Within CCSD(T)//ωB97X-D3(BJ), the gas-phase dissociative electron attachment e⁻ + SnMeEt → SnEt⁻ + CH3 (remark: not checked against measurements) is found to have a thermochemical threshold energy at 0 K of 1.40 eV. Within ωB97M-V//ωB97X-D3(BJ), electron-impact dissociative attachment of YCl2Br gas forming YClBr and Cl⁻ (remark: not checked against measurements) is found to have a thermochemical threshold energy at 0 K of 1.76 eV. the electron-impact fragmentation of NbOBr3 gas into the cation NbBr3⁺ and the atomic anion O⁻ was studied in B2GP-PLYP-D3(BJ)//ωB97X-D3(BJ) (remark: not checked against measurements), where its thermochemical threshold energy at 0 K equals 13.99 eV. Within ωB97M-V//ωB97X-D3(BJ), the gas-phase dissociative electron attachment e⁻ + GaCl2(OH) → GaCl2 + OH⁻ (remark: not checked against measurements) is found to have a thermochemical threshold energy at 0 K of 2.48 eV. Within PBE0-D3(BJ)//ωB97X-D3(BJ), the gas-phase dissociative electron attachment e⁻ + CHBrI → CHI⁻ + Br (remark: not checked against measurements) is found to have a thermochemical threshold energy at 0 K of 1.49 eV. the gas-phase ion-pair formation e⁻ + SiFCl2Br → SiFClBr⁺ + Cl⁻ + e⁻ was studied in PBE0-D3(BJ)//ωB97X-D3(BJ) (remark: not checked against measurements), where its thermochemical threshold energy at 0 K equals 9.23 eV. the electron-impact fragmentation of Co(CO)2(NO) gas into the positive ion Co(CO)2⁺ and the negative ion NO⁻ was studied in ωB97M-V//ωB97X-D3(BJ) (remark: not checked against measurements; unsure, as CCSD(T) disagrees; spin-contaminated), where its thermochemical threshold energy at 0 K equals 8.05 eV. the gas-phase dissociative electron attachment e⁻ + GaH(NMe3) → GaH⁻ + NMe3 was studied in ωB97M-V//ωB97X-D3(BJ) (remark: not checked against measurements), where its thermochemical threshold energy at 0 K equals 0.52 eV.